Relaxed structures from a DFT study of vanadium (V, which isn't a vacancy) on Ti's site in TiO2 (P42/mnm)

They can include metastable forms and reference structures, such as a clean host or a free molecule. Learned potentials proposed many of the starting structures, and made any amorphous part.

A periodic cell (O96Ti47V, charge -1, net moment 2 μB), relaxed in HSE06:
144
Lattice="0 9.1924 8.8595 9.1924 0 -8.8595 0 9.1924 -8.8595" pbc="T T T"
O 7.784 7.784 -14.758
Ti 9.122 9.162 -14.796
O 8.299 5.49 -13.289
O 8.297 10.081 -13.274
O 7.786 7.784 -11.806
Ti 4.535 9.118 -11.816
Ti 9.189 9.234 -11.845
O 6 10.601 -11.809
O 7.786 12.387 -11.81
Ti 9.153 13.735 -11.814
O 8.302 5.491 -10.333
Ti 6.919 6.95 -10.349
O 5.485 8.297 -10.335
O 3.699 10.08 -10.335
O 8.293 10.085 -10.337
Ti 6.889 11.407 -10.342
O 5.486 12.896 -10.335
O 8.3 14.682 -10.336
O 7.786 3.185 -8.859
Ti 4.619 4.577 -8.853
O 6 6.002 -8.855
O 3.182 7.792 -8.858
O 7.786 7.786 -8.862
Ti 4.552 9.196 -8.865
O 5.997 10.592 -8.861
O 7.788 12.385 -8.857
Ti 4.643 13.736 -8.855
Ti 9.127 13.775 -8.857
O 5.999 15.192 -8.857
Ti 6.935 2.3 -7.385
O 5.482 3.706 -7.383
O 3.703 5.484 -7.378
O 8.299 5.488 -7.386
Ti 2.265 6.946 -7.392
Ti 6.861 6.86 -7.392
O 5.486 8.297 -7.383
O 3.697 10.079 -7.384
O 8.294 10.084 -7.385
Ti 2.243 11.433 -7.373
Ti 6.948 11.44 -7.377
O 5.483 12.893 -7.385
O 8.299 14.68 -7.382
Ti 6.846 16.06 -7.403
O 8.273 0.919 -7.325
O 0.914 8.277 -7.322
O 5.986 1.409 -5.897
O 3.188 3.191 -5.905
O 7.778 3.203 -5.899
Ti 4.533 4.606 -5.929
O 1.406 5.989 -5.896
O 6.002 6.001 -5.907
O 3.2 7.782 -5.896
O 7.786 7.783 -5.908
Ti 4.641 9.186 -5.909
Ti 9.161 9.173 -5.863
O 1.408 10.599 -5.901
O 5.997 10.594 -5.911
O 3.192 12.382 -5.901
O 7.783 12.381 -5.912
Ti 4.542 13.738 -5.904
O 6.002 15.192 -5.902
Ti 2.334 2.294 -4.404
Ti 6.813 2.324 -4.424
O 0.892 3.705 -4.429
O 5.487 3.699 -4.425
O 3.704 5.492 -4.428
O 8.298 5.489 -4.428
Ti 6.924 6.867 -4.438
Ti 2.306 6.955 -4.425
O 0.899 8.297 -4.414
O 5.492 8.305 -4.43
O 3.701 10.084 -4.43
O 8.302 10.086 -4.446
Ti 2.317 11.449 -4.411
Ti 6.892 11.563 -4.443
O 0.885 12.891 -4.431
O 5.493 12.895 -4.435
O 3.698 14.677 -4.432
Ti 6.895 16.037 -4.447
O 5.484 17.491 -4.432
O 3.189 3.19 -2.958
Ti 0.047 4.63 -2.956
O 5.999 5.999 -2.96
O 7.782 7.784 -2.958
Ti 4.664 9.241 -2.954
O 1.405 10.598 -2.952
O 5.988 10.604 -2.962
O 3.188 12.381 -2.953
O 7.779 12.395 -2.963
O 1.408 15.182 -2.964
O 5.999 15.195 -2.955
O 3.199 16.974 -2.964
Ti 4.622 4.658 -2.945
O 1.404 5.997 -2.948
O 3.191 7.784 -2.949
Ti 4.586 13.84 -2.922
Ti 2.313 2.347 -1.45
O 0.892 3.703 -1.48
O 3.707 5.495 -1.481
Ti 2.345 6.91 -1.481
Ti 6.933 6.961 -1.478
O 0.902 8.298 -1.466
O 5.497 8.308 -1.479
O 3.707 10.087 -1.472
O 8.276 10.115 -1.534
Ti 2.314 11.544 -1.458
Ti 6.948 11.508 -1.479
O 0.89 12.895 -1.476
O 5.488 12.903 -1.477
O 3.703 14.679 -1.482
Ti 2.215 16.075 -1.474
O 0.91 17.465 -1.537
O 1.412 1.414 -0.002
O 3.19 3.193 -0.003
Ti 0.024 4.671 -0.001
O 1.406 5.991 -0.001
O 3.198 7.782 0.001
O 7.776 7.78 0.002
Ti 0.058 9.136 0.005
V 9.191 9.191 0.001
Ti 4.606 9.258 -0.004
O 1.404 10.599 0.002
O 6.002 10.595 0.001
O 3.189 12.384 -0.005
O 1.399 15.202 0.001
O 0.886 3.697 1.481
O 3.702 5.488 1.48
Ti 2.357 6.894 1.482
O 0.897 8.294 1.466
O 5.49 8.3 1.482
O 3.702 10.085 1.473
Ti 2.255 11.451 1.498
O 0.891 12.896 1.477
O 1.406 5.994 2.95
O 3.192 7.783 2.948
O 1.406 10.596 2.946
Ti 0.064 13.813 2.948
Ti 0.011 4.553 2.951
Ti 4.624 9.182 2.956
Ti 2.252 6.868 4.416
O 0.893 8.29 4.414
O 3.699 10.082 4.43
Ti 0.025 9.248 5.945
O 1.407 10.598 5.898

A periodic cell (O96Ti47V, net moment 1 μB), relaxed in HSE06:
144
Lattice="0 9.1924 8.8595 9.1924 0 -8.8595 0 9.1924 -8.8595" pbc="T T T"
O 7.791 7.786 -14.757
Ti 6.935 6.907 -13.297
O 8.297 10.087 -13.286
Ti 6.905 11.422 -13.277
Ti 9.145 4.529 -11.807
O 7.786 7.78 -11.813
Ti 4.544 9.131 -11.827
O 6.006 10.599 -11.811
O 7.783 12.389 -11.812
Ti 9.092 13.812 -11.822
O 8.3 5.487 -10.34
Ti 6.971 6.91 -10.328
O 5.49 8.296 -10.339
O 3.704 10.08 -10.34
O 8.304 10.087 -10.336
Ti 6.842 11.498 -10.337
O 5.49 12.894 -10.336
O 8.293 14.685 -10.333
O 7.781 3.187 -8.861
Ti 4.566 4.636 -8.865
O 5.999 6.001 -8.858
O 3.188 7.785 -8.858
O 7.79 7.79 -8.87
Ti 4.675 9.179 -8.886
Ti 9.156 9.217 -8.859
O 5.998 10.593 -8.867
O 7.787 12.384 -8.854
O 5.997 15.189 -8.85
O 8.297 0.891 -7.383
Ti 6.937 2.354 -7.379
O 5.49 3.701 -7.38
O 3.702 5.489 -7.385
O 8.295 5.493 -7.386
Ti 2.35 6.939 -7.387
Ti 6.835 6.854 -7.354
O 0.894 8.297 -7.377
O 5.483 8.305 -7.387
O 3.701 10.089 -7.386
O 8.296 10.083 -7.387
Ti 2.189 11.488 -7.398
Ti 6.951 11.54 -7.373
O 5.486 12.888 -7.378
O 8.301 14.679 -7.379
Ti 6.858 16.001 -7.399
Ti 4.513 9.285 -5.969
O 6 1.4 -5.901
O 3.192 3.189 -5.9
O 7.785 3.195 -5.91
Ti 4.599 4.535 -5.904
Ti 9.135 4.671 -5.89
O 1.406 5.996 -5.901
O 5.997 5.999 -5.91
O 3.201 7.789 -5.907
O 7.784 7.785 -5.908
Ti 0.008 9.133 -5.915
Ti 9.167 9.112 -5.899
O 1.401 10.602 -5.908
O 5.998 10.585 -5.897
O 3.186 12.387 -5.901
O 7.784 12.375 -5.907
Ti 4.595 13.733 -5.921
O 6.003 15.19 -5.908
Ti 2.293 2.315 -4.435
O 5.486 3.702 -4.429
O 3.704 5.488 -4.427
O 8.287 5.494 -4.43
Ti 2.297 6.856 -4.414
V 6.752 7.035 -4.431
O 5.539 8.243 -4.43
O 0.898 8.301 -4.431
O 3.716 10.069 -4.431
O 8.296 10.08 -4.428
Ti 6.862 11.444 -4.437
Ti 2.251 11.582 -4.436
O 0.883 12.904 -4.43
O 5.487 12.89 -4.43
O 3.699 14.682 -4.427
O 8.301 14.678 -4.43
Ti 2.291 16.019 -4.433
O 5.486 17.491 -4.429
O 3.188 3.185 -2.952
Ti 4.637 4.632 -2.969
O 1.412 6.006 -2.954
O 3.198 7.789 -2.957
O 1.4 10.6 -2.957
O 5.995 10.587 -2.957
O 3.18 12.383 -2.954
O 7.786 12.381 -2.953
Ti 4.651 13.853 -2.955
O 1.399 15.196 -2.952
O 6 15.188 -2.956
O 3.191 16.979 -2.952
O 5.998 6.001 -2.95
O 7.784 7.789 -2.95
Ti 0.062 9.249 -2.948
Ti 4.488 9.257 -2.887
Ti 2.36 2.287 -1.486
O 0.887 3.705 -1.477
O 3.704 5.49 -1.474
Ti 2.261 6.9 -1.483
Ti 6.917 6.934 -1.517
O 0.9 8.301 -1.479
O 5.481 8.305 -1.474
O 3.697 10.087 -1.474
O 8.296 10.083 -1.475
Ti 6.847 11.504 -1.459
Ti 2.295 11.594 -1.47
O 0.889 12.901 -1.474
O 5.49 12.892 -1.48
O 3.705 14.68 -1.476
Ti 2.233 16.103 -1.469
O 0.89 17.487 -1.477
O 1.402 1.406 0.003
O 3.187 3.191 -0.003
Ti 0.061 4.617 -0.008
Ti 4.544 4.609 -0.009
O 1.401 5.999 -0.008
O 3.192 7.788 0.005
O 7.785 7.788 -0.002
Ti 4.66 9.166 0.031
Ti 9.123 9.195 -0.005
O 1.404 10.599 0.003
O 5.997 10.595 -0.003
O 3.189 12.386 -0.005
Ti 0.034 13.787 0.014
O 1.402 15.193 -0.001
O 0.886 3.706 1.472
O 3.699 5.485 1.476
Ti 2.343 6.955 1.486
O 0.892 8.295 1.478
O 5.492 8.297 1.479
O 3.706 10.081 1.481
Ti 2.276 11.409 1.479
O 0.89 12.899 1.476
O 1.398 6.002 2.957
O 3.19 7.783 2.952
Ti 4.619 9.221 2.973
O 1.409 10.598 2.952
Ti 0.038 13.819 2.956
O 0.889 8.298 4.43
O 3.704 10.079 4.43
O 0.891 12.891 4.431
Ti 0.017 9.224 5.891
O 1.404 10.594 5.906

A periodic cell (O96Ti47V, charge +1), relaxed in HSE06:
144
Lattice="0 9.1924 8.8595 9.1924 0 -8.8595 0 9.1924 -8.8595" pbc="T T T"
O 7.786 7.776 -14.771
O 8.296 10.076 -13.286
Ti 6.848 11.425 -13.288
O 7.785 7.777 -11.808
Ti 4.592 9.145 -11.833
Ti 9.173 9.234 -11.815
O 6.001 10.593 -11.813
O 7.784 12.384 -11.807
Ti 9.106 13.826 -11.83
Ti 6.929 6.868 -10.372
O 8.298 5.491 -10.334
O 5.496 8.293 -10.336
O 3.707 10.086 -10.336
O 8.296 10.076 -10.331
Ti 6.884 11.553 -10.34
O 5.493 12.9 -10.336
O 8.284 14.694 -10.344
O 7.785 3.183 -8.865
O 3.188 7.783 -8.864
Ti 4.694 9.201 -8.877
O 5.998 10.591 -8.858
O 7.782 12.379 -8.854
O 5.994 5.996 -8.847
O 7.775 7.779 -8.843
Ti 9.099 9.14 -8.845
O 8.296 0.885 -7.393
Ti 6.965 2.285 -7.378
O 5.492 3.708 -7.383
O 3.708 5.493 -7.385
O 8.285 5.501 -7.375
Ti 6.793 6.81 -7.407
Ti 2.366 6.889 -7.377
O 0.887 8.295 -7.388
O 5.489 8.297 -7.377
O 3.701 10.084 -7.389
O 8.293 10.071 -7.368
Ti 2.176 11.498 -7.381
Ti 6.919 11.536 -7.384
O 5.485 12.892 -7.381
O 8.299 14.684 -7.385
Ti 6.926 16.063 -7.346
Ti 4.493 9.264 -5.968
O 6.005 1.396 -5.906
O 3.202 3.196 -5.911
O 7.788 3.187 -5.912
Ti 4.682 4.61 -5.904
Ti 9.108 4.634 -5.887
O 1.407 5.998 -5.904
O 6.004 6.008 -5.877
O 3.196 7.789 -5.908
Ti 0.056 9.16 -5.907
O 1.398 10.595 -5.91
O 5.996 10.587 -5.894
O 3.182 12.383 -5.905
O 7.79 12.384 -5.915
Ti 4.605 13.765 -5.904
O 6.005 15.19 -5.912
O 7.742 7.767 -5.786
O 3.712 0.897 -4.431
Ti 2.423 2.392 -4.43
O 0.904 3.703 -4.429
O 5.489 3.699 -4.431
O 3.702 5.487 -4.428
O 8.289 5.482 -4.43
Ti 2.265 6.832 -4.427
V 6.881 7.174 -4.43
O 0.887 8.298 -4.432
O 5.541 8.252 -4.43
O 3.709 10.069 -4.43
O 8.319 10.108 -4.429
Ti 6.849 11.424 -4.429
Ti 2.284 11.603 -4.43
O 0.885 12.896 -4.43
O 5.484 12.896 -4.432
O 3.703 14.68 -4.428
O 8.295 14.676 -4.431
Ti 6.951 16.024 -4.43
O 5.481 17.486 -4.43
O 7.741 7.766 -3.075
Ti 4.626 4.667 -2.959
O 1.403 6.002 -2.955
O 6.002 6.01 -2.983
O 3.191 7.792 -2.952
O 1.395 10.597 -2.95
O 5.996 10.588 -2.965
O 3.181 12.383 -2.955
Ti 4.574 13.798 -2.959
O 1.398 15.193 -2.958
O 3.201 3.196 -2.949
Ti 0.018 4.542 -2.94
Ti 4.493 9.265 -2.89
O 7.789 12.384 -2.945
O 6.005 15.189 -2.948
O 3.193 16.981 -2.945
O 0.892 3.712 -1.474
O 3.709 5.491 -1.476
Ti 6.791 6.812 -1.453
Ti 2.286 6.969 -1.48
O 0.888 8.296 -1.469
O 5.488 8.297 -1.483
O 3.7 10.084 -1.471
O 8.295 10.07 -1.492
Ti 2.175 11.5 -1.481
Ti 6.922 11.533 -1.474
O 0.884 12.895 -1.472
O 5.485 12.891 -1.475
O 3.702 14.677 -1.476
Ti 2.328 16.118 -1.475
O 0.879 17.485 -1.493
Ti 2.357 2.244 -1.44
O 1.409 1.409 -0.008
O 3.187 3.19 0.001
Ti 0.064 4.647 -0.009
Ti 4.519 4.577 0.001
O 1.398 5.999 0.002
O 5.993 5.997 -0.013
O 3.184 7.786 0.005
O 7.777 7.777 -0.017
Ti 9.125 9.113 -0.016
Ti 4.694 9.204 0.019
O 1.407 10.603 0.008
O 6 10.588 -0.002
O 3.188 12.381 -0.002
Ti 4.561 13.726 -0.005
Ti 0.06 13.838 0.012
O 1.401 15.189 -0.003
Ti 2.354 11.438 1.439
O 0.885 3.702 1.471
O 3.7 5.486 1.474
Ti 2.328 6.931 1.48
O 0.878 8.294 1.493
O 5.496 8.293 1.476
O 3.708 10.087 1.477
O 0.892 12.903 1.473
O 3.194 7.788 2.945
Ti 0.017 13.738 2.942
O 1.399 6.001 2.958
Ti 4.594 9.151 2.975
Ti 0.12 9.298 2.954
O 1.421 10.607 2.953
Ti 2.227 6.841 4.431
O 0.904 8.313 4.429
Ti 0.106 9.313 5.904
O 1.42 10.608 5.906

A periodic cell (O96Ti47V, net moment 1 μB), relaxed in HSE06:
144
Lattice="0 9.1924 8.8595 9.1924 0 -8.8595 0 9.1924 -8.8595" pbc="T T T"
O 7.795 7.788 -14.762
O 8.307 5.488 -13.292
Ti 6.982 6.937 -13.291
O 5.491 8.302 -13.289
O 8.302 10.092 -13.287
Ti 6.87 11.424 -13.287
O 7.795 7.788 -11.819
Ti 4.585 9.163 -11.828
O 6.004 10.599 -11.815
O 7.785 12.393 -11.809
Ti 9.115 13.833 -11.828
O 8.305 5.49 -10.339
Ti 6.896 6.84 -10.324
O 5.496 8.3 -10.34
O 3.708 10.082 -10.339
O 8.306 10.087 -10.339
Ti 6.881 11.56 -10.341
O 5.494 12.897 -10.334
O 8.298 14.687 -10.333
O 7.788 3.188 -8.863
O 6.01 6.006 -8.864
O 3.194 7.785 -8.862
O 7.794 7.793 -8.866
Ti 4.688 9.207 -8.889
Ti 9.13 9.152 -8.86
O 6.003 10.596 -8.862
O 7.787 12.382 -8.858
O 6.008 15.2 -8.857
O 7.794 16.985 -8.855
Ti 9.143 18.329 -8.859
O 8.304 0.898 -7.384
Ti 6.952 2.307 -7.378
O 5.494 3.703 -7.384
O 3.707 5.491 -7.387
O 8.299 5.494 -7.387
Ti 2.374 6.887 -7.378
Ti 6.849 6.874 -7.351
O 0.899 8.304 -7.381
O 5.486 8.306 -7.386
O 3.705 10.09 -7.387
O 8.3 10.086 -7.387
Ti 2.224 11.533 -7.39
Ti 6.955 11.508 -7.388
O 5.492 12.895 -7.38
O 8.305 14.682 -7.381
Ti 6.892 16.035 -7.397
Ti 4.504 9.27 -5.972
O 6.007 1.403 -5.905
O 3.197 3.189 -5.903
O 7.789 3.197 -5.911
Ti 4.629 4.553 -5.898
Ti 9.118 4.644 -5.891
O 1.413 6.001 -5.904
O 6.002 6.001 -5.911
O 3.205 7.789 -5.908
O 7.79 7.789 -5.91
Ti 9.19 9.136 -5.895
Ti 0.066 9.188 -5.917
O 1.406 10.604 -5.91
O 6.002 10.588 -5.9
O 3.189 12.389 -5.905
O 7.793 12.382 -5.911
Ti 4.655 13.793 -5.917
O 6.007 15.192 -5.913
Ti 2.319 2.318 -4.432
O 5.49 3.702 -4.432
O 3.708 5.488 -4.429
O 8.289 5.496 -4.431
Ti 2.255 6.862 -4.431
V 6.762 7.041 -4.431
O 5.543 8.244 -4.431
O 0.904 8.304 -4.434
O 3.721 10.073 -4.431
O 8.301 10.081 -4.429
Ti 6.837 11.447 -4.431
Ti 2.291 11.606 -4.431
O 0.888 12.909 -4.43
O 5.494 12.894 -4.433
O 3.705 14.686 -4.428
Ti 2.267 16.014 -4.429
O 3.195 3.191 -2.958
Ti 0.003 4.567 -2.951
Ti 4.563 4.615 -2.966
O 1.41 6.004 -2.958
O 6 6.003 -2.95
O 3.201 7.793 -2.954
O 7.788 7.79 -2.951
Ti 9.149 9.181 -2.966
O 1.405 10.605 -2.951
O 6 10.59 -2.962
O 3.188 12.389 -2.957
O 7.791 12.383 -2.951
O 1.402 15.198 -2.955
Ti 0.004 9.246 -2.944
Ti 4.504 9.269 -2.888
Ti 4.613 13.838 -2.945
O 6.006 15.192 -2.949
O 3.196 16.982 -2.95
Ti 2.289 2.223 -1.486
O 0.893 3.709 -1.478
O 3.706 5.491 -1.477
Ti 6.849 6.874 -1.512
Ti 2.308 6.953 -1.483
O 0.902 8.303 -1.479
O 5.486 8.307 -1.476
O 3.704 10.09 -1.474
O 8.3 10.086 -1.477
Ti 2.223 11.533 -1.474
Ti 6.93 11.532 -1.473
O 0.891 12.901 -1.475
O 5.493 12.894 -1.479
O 3.708 14.681 -1.479
Ti 2.307 16.142 -1.475
O 0.896 17.489 -1.475
O 1.412 1.413 0
O 3.195 3.197 0.002
Ti 0.07 4.644 -0.009
Ti 4.535 4.565 0
O 1.406 6.001 -0.004
O 3.192 7.786 0
Ti 4.691 9.21 0.028
O 1.412 10.605 -0.002
O 6.004 10.595 0
O 3.196 12.388 -0.004
Ti 4.555 13.735 -0.005
Ti 0.066 13.833 0.009
O 1.408 15.192 0.001
O 0.893 3.709 1.473
O 3.706 5.491 1.475
Ti 2.339 6.928 1.477
O 0.896 8.297 1.476
O 5.496 8.3 1.478
O 3.709 10.082 1.479
Ti 2.285 11.419 1.484
O 0.893 12.9 1.475
O 3.197 7.787 2.948
O 1.412 10.598 2.95
O 1.404 6.004 2.954
Ti 4.586 9.173 2.967
Ti 0 13.764 2.951
O 0.893 8.298 4.428
O 3.707 10.08 4.428
O 0.895 12.892 4.429
O 1.412 10.598 5.908

A periodic cell (O96Ti47V, net moment 1 μB), relaxed in HSE06:
144
Lattice="0 9.1924 8.8595 9.1924 0 -8.8595 0 9.1924 -8.8595" pbc="T T T"
O 7.783 7.783 -14.765
Ti 9.141 9.216 -14.792
O 8.303 5.499 -13.284
Ti 6.969 6.912 -13.264
O 8.296 10.084 -13.292
Ti 6.859 11.439 -13.292
O 7.789 7.791 -11.811
Ti 4.518 9.142 -11.815
O 6.004 10.6 -11.813
O 7.789 12.386 -11.811
Ti 9.127 13.739 -11.82
O 8.307 5.495 -10.337
Ti 6.864 6.951 -10.321
O 5.49 8.301 -10.338
O 3.693 10.08 -10.336
O 8.297 10.087 -10.334
Ti 6.895 11.419 -10.336
O 5.479 12.892 -10.338
O 8.29 14.686 -10.334
O 7.784 3.193 -8.86
Ti 4.603 4.601 -8.86
O 6.002 6.008 -8.861
O 3.191 7.789 -8.859
O 7.784 7.789 -8.861
Ti 4.554 9.216 -8.853
O 5.997 10.599 -8.861
O 7.786 12.389 -8.86
Ti 9.141 13.8 -8.85
O 8.297 0.896 -7.378
Ti 6.893 2.337 -7.389
O 5.491 3.708 -7.388
O 3.709 5.491 -7.383
O 8.3 5.496 -7.387
Ti 6.921 6.888 -7.403
Ti 2.273 6.962 -7.39
O 0.892 8.303 -7.381
O 5.491 8.306 -7.382
O 3.695 10.083 -7.387
O 8.303 10.09 -7.383
Ti 2.23 11.42 -7.393
Ti 6.87 11.546 -7.381
O 5.485 12.895 -7.388
O 8.294 14.688 -7.389
Ti 6.805 15.996 -7.322
O 6 1.406 -5.906
O 3.188 3.188 -5.907
O 7.787 3.194 -5.909
Ti 4.603 4.677 -5.916
O 1.403 6.005 -5.906
O 6.005 6.005 -5.91
O 3.189 7.791 -5.907
O 7.791 7.79 -5.91
Ti 4.672 9.19 -5.909
Ti 9.179 9.273 -5.898
O 1.402 10.595 -5.905
O 5.997 10.603 -5.909
O 3.187 12.381 -5.904
O 7.782 12.39 -5.909
Ti 4.495 13.778 -5.896
O 5.999 15.192 -5.904
Ti 6.959 6.925 -4.458
Ti 2.332 2.305 -4.443
O 0.896 3.706 -4.434
O 5.485 3.699 -4.427
O 3.707 5.493 -4.434
O 8.298 5.492 -4.43
Ti 2.335 6.928 -4.432
O 0.899 8.302 -4.422
O 5.497 8.306 -4.436
O 3.704 10.091 -4.426
O 8.3 10.094 -4.439
Ti 2.351 11.477 -4.419
Ti 6.924 11.536 -4.434
O 0.887 12.897 -4.431
O 5.49 12.901 -4.428
O 3.697 14.679 -4.433
O 5.487 17.494 -4.432
O 3.187 3.189 -2.956
Ti 4.583 4.501 -2.963
O 1.409 5.998 -2.953
O 5.998 6.001 -2.957
O 3.195 7.784 -2.953
O 7.781 7.784 -2.955
Ti 0.076 9.188 -2.962
O 1.406 10.601 -2.951
O 6.003 10.597 -2.955
O 3.187 12.381 -2.955
O 7.788 12.384 -2.955
O 1.405 15.197 -2.954
O 6.003 15.199 -2.952
O 3.191 16.982 -2.954
Ti 0.037 4.661 -2.948
Ti 4.644 9.26 -2.945
Ti 4.67 13.805 -2.946
Ti 2.203 2.259 -1.469
O 0.888 3.7 -1.477
O 3.703 5.491 -1.474
Ti 6.79 6.821 -1.54
Ti 2.374 6.896 -1.479
O 0.897 8.308 -1.478
O 5.495 8.299 -1.475
O 3.714 10.089 -1.476
O 8.303 10.09 -1.481
Ti 6.975 11.49 -1.472
Ti 2.278 11.552 -1.481
O 0.894 12.9 -1.478
O 5.491 12.905 -1.478
O 3.701 14.682 -1.476
Ti 2.279 16.03 -1.468
O 0.889 17.489 -1.482
O 1.395 1.401 0
O 3.182 3.188 -0.001
Ti 4.518 4.518 -0.001
Ti 0.025 4.669 -0.006
O 1.404 6.001 -0.001
O 6.018 6.022 0
O 3.193 7.788 0
O 7.84 7.846 0
V 9.05 9.053 -0.001
Ti 0.035 9.223 0.001
Ti 4.622 9.246 -0.009
O 1.405 10.603 -0.001
O 6.005 10.596 -0.001
O 3.191 12.388 -0.001
O 1.401 15.201 -0.001
O 0.888 3.699 1.479
O 3.701 5.486 1.477
Ti 2.285 6.949 1.479
O 0.897 8.304 1.47
O 5.493 8.296 1.477
O 3.707 10.093 1.472
Ti 2.341 11.485 1.478
O 0.893 12.906 1.476
O 3.191 7.792 2.948
O 1.408 10.6 2.949
Ti 0.085 13.795 2.948
Ti 0.013 4.539 2.955
O 1.404 6.004 2.952
Ti 4.615 9.143 2.96
Ti 2.235 6.868 4.426
O 0.889 8.297 4.431
O 3.7 10.085 4.429
Ti 0.021 9.149 5.936
O 1.401 10.595 5.903
